Simulation summary

Task: estimate the HSEsol result for a SrMg5In2(0 1 0) slab (Immm) (13.0 Å film).
Answer: theoretical band-gap energy 0.0 eV

Q: What does r²SCAN+D3(BJ) give for SbAs3Ag4Se8 (R-3m)?
A: The volume per atom is 22 Å³/atom.